[DFT-PBEsol] monoclinic intermetallic Mg₂Au₃Ag₄ [C2/m]: minimum optical phonon frequency ω_min at the Γ point (imaginary modes negative) = 53.30 cm^-1
[hybrid DFT (HSE06)] monoclinic intermetallic PtCuZn₃(001) surface [C2/c], 8.7 Å film (remark: doubtful: it includes the strain energy of another functional's geometry): surface formation energy = 1.0 J m⁻²